Computed values

According to QSGW with the vertex, wurtzite ZnS has an Eg^dir (QSGW + vertex) of 3.97 eV and a vertex-corrected QSGW band gap of 3.97 eV. Experiment gives ZnS (P63mc) a band gap of 3.91 eV (2H, 2 K, gap at Gamma).